Computed values

## NiCoSi₄ (No. 166), Pd at infinite dilution
r2SCAN results
solution enthalpy ΔH_sol of palladium: -0.43 eV
solution energy of Pd at the solubility limit: 0.60 eV
relaxation volume of the Pd solute: 7.8 Å3